Simulation summary

HSE06 hybrid DFT predicts that ZnAl2Te4 in I-4 has a calculated minimum direct energy gap of 2.55 eV.